DFT results

According to PBEsol on rescaled r2SCAN geometries, decohesion at a (100) layer of scandium atoms substituting for copper in Cu (copper) (space group Fm-3m, No. 225) (3.92 Sc atoms/nm² (1 per 4 primitive surface cells), charge-neutral supercell, cleaved between atomic layers 1.79 Å apart) (remark: not checked against measurements) has a relaxed work of separation (both faces together) of 3.26 J/m².